{"formula": "Bi2GeTe4", "case": "freestanding sheet, under an in-plane biaxial strain of +2%", "xc": "PET-OMat-S (machine-learned potential)", "lowest optical phonon at the zone centre (negative if imaginary) [cm⁻¹]": 21.12}